[strained cells' stresses (r2SCAN)] LaAgOTe in #129: longitudinal modulus, as AMSET was given it = 112 GPa
[strained cells' stresses (r2SCAN+rVV10)] ZrSe2 in #164: longitudinal modulus, as AMSET was given it = 66 GPa
[strained cells' stresses (r2SCAN)] BeZnSi2P4 in I-42m, temperature: 600, bands: hse06, carriers: electrons, doping: 19: longitudinal modulus, as AMSET was given it = 189 GPa
[r²SCAN] FeSi2 in Cmce, temperature: 600, carriers: holes, doping: 19: longitudinal modulus, as AMSET was given it = 394 GPa
[strained cells' stresses (r2SCAN)] tetragonal Cu2S: longitudinal modulus, as AMSET was given it = 146 GPa
[strained cells' stresses (r2SCAN+rVV10)] Y2SeS2 in #71: longitudinal modulus, as AMSET was given it = 94 GPa
[strained cells' stresses (r2SCAN)] Ga4GeSb2Se in #82, temperature: 600, bands: hse06, carriers: electrons, doping: 19: longitudinal modulus, as AMSET was given it = 103 GPa
[strained cells' stresses (r2SCAN+rVV10)] cristobalite-like GeSe2 in #122: longitudinal modulus, as AMSET was given it = 42 GPa
[strained cells' stresses (r2SCAN+D4)] SiSe in #62: longitudinal modulus, as AMSET was given it = 48 GPa
[strained cells' stresses (r2SCAN)] MgBeSi2As4 in #82: longitudinal modulus, as AMSET was given it = 132 GPa
[strained cells' stresses (r2SCAN+rVV10)] MgHg2Te3 in #9: longitudinal modulus, as AMSET was given it = 59 GPa
[strained cells' stresses (r2SCAN)] Cu2MgSiTe4 in #121, temperature: 300, bands: hse06, carriers: electrons, doping: 19: longitudinal modulus, as AMSET was given it = 83 GPa
[strained cells' stresses (r2SCAN+rVV10)] ordered Mg0.25Hg0.75S in #215: longitudinal modulus, as AMSET was given it = 80 GPa
[strained cells' stresses (r2SCAN)] AgCuHgSiTe4 in #82: longitudinal modulus, as AMSET was given it = 73 GPa
[strained cells' stresses (r2SCAN+rVV10)] MgZn2Se3 in #44: longitudinal modulus, as AMSET was given it = 93 GPa
[strained cells' stresses (r2SCAN)] ZnBeO2 in I-42d, temperature: 300, bands: hse06, carriers: electrons, doping: 18: longitudinal modulus, as AMSET was given it = 297 GPa
[strained cells' stresses (r2SCAN)] Ba3Co(CN)3 in #176: longitudinal modulus, as AMSET was given it = 89 GPa
[strained cells' stresses (r2SCAN)] ordered MgSn0.5Ge0.5N2 in #7, temperature: 900, bands: hse06, carriers: electrons, doping: 19: longitudinal modulus, as AMSET was given it = 250 GPa
[strained cells' stresses (r2SCAN+rVV10)] ScInSe2 in #166: longitudinal modulus, as AMSET was given it = 86 GPa
[strained cells' stresses (r2SCAN+rVV10)] ordered Hg0.5Cd0.5Te in #115: longitudinal modulus, as AMSET was given it = 61 GPa